Computed values

OH-terminated α-cristobalite SiO₂(101) with 4.9 single Si-OH groups per nm², band of the O-H stretch of weakly hydrogen-bonded OH bonded to Si (the higher in wavenumber of 2 such; one mode per cell) at the reacting site after the step O-H* + BCl3 → O-BCl2* + HCl, computational cell 1.6 nm² in area; PBEsol (remark: not checked against measurements; the product may have lower forms; rough, from few k-points); infrared intensity (per cell, summed over both in-plane directions): 410 km/mol